Calculated properties

crystal & symmetry & method & remark & result \\
\hline
calcium disulphide & Cmcm & HISS & - & lowest zone-center optical phonon frequency (negative if imaginary) -53.53 1/cm \\
Ag$_{5}$Cu & P4/mmm & LAK & doubtful: it includes the strain energy of another functional's geometry & E$_{f}$ 0.10 eV atom⁻¹ \\
Ga$_{5}$P$_{4}$Sb & R3m & SevenNet-0 (machine-learned potential) & - & atomic volume 22.3 Å3/atom \\
Sb3Se2 & R-3m & PBEsol & - & lowest zone-center optical phonon frequency (negative if imaginary) 43.85 1/cm \\